We ran PBEsol on a neutral Pd-on-Cu antisite defect (Pd_Cu) in Cu2HfPd5 (space group C2/m) (32-atom cell) and found that its density of states within about 0.4 eV of the Fermi level is 0.380 states/eV per atom.